{"formula": "SiC", "sg": "P63mc", "case": "Ta on Si's site at the Si core of the basal 90° Shockley partial, 4H polytype, Burgers vector 1/3⟨1-100⟩, line along ⟨11-20⟩, glide plane (0001), core structure: glide set, with the single-period reconstruction, one defect per 12.3 Å of line", "xc": "dielectric-dependent r2SCAN hybrid on r2SCAN geometries", "remark": "the same calculation in r2SCAN missed its lab check in Si", "binding energy to the dislocation in charge state +1 (positive = attractive) [eV]": 0.85}
{"formula": "Si", "sg": "Fd-3m", "case": "interstitial arsenic atom at a 90° Shockley partial dislocation, Burgers vector 1/6⟨112⟩, line along ⟨110⟩, glide plane (111), core structure: glide set, with the single-period reconstruction, one defect per 15.4 Å of line", "xc": "HSE06 on r2SCAN geometries", "remark": "the same calculation in r2SCAN missed its lab check; the clean core has a lower form, which was corrected for", "binding energy to the dislocation (positive = attractive) at a Fermi level 0.1 eV above the VBM [eV]": 1.90, "binding energy to the dislocation (positive = attractive) at a Fermi level 0.98 eV above the VBM [eV]": 2.65}
{"formula": "GaAs", "sg": "F-43m", "case": "substitutional Bi on the As site at the As core of a Lomer dislocation, Burgers vector 1/2⟨110⟩, line along ⟨110⟩, glide plane (001), core structure: 5/7 ring, one defect per 16.0 Å of line", "xc": "HSE06 on r2SCAN geometries", "remark": "the same calculation in r2SCAN missed its lab check in Si; the crystal between the cell's cores is strongly sheared", "binding energy to the dislocation in charge state 0 (positive = attractive) [eV]": 0.58}
{"formula": "InP", "sg": "F-43m", "case": "Ga_In at the In core of the 30° Shockley partial dislocation, Burgers vector 1/6⟨112⟩, line along ⟨110⟩, glide plane (111), core structure: glide set, with its core atoms paired along the line, one defect per 16.7 Å of line", "xc": "dielectric-dependent r2SCAN hybrid on r2SCAN geometries", "remark": "the same calculation in r2SCAN missed its lab check in Si", "binding energy to the dislocation in charge state 0 (positive = attractive) [eV]": 0.15}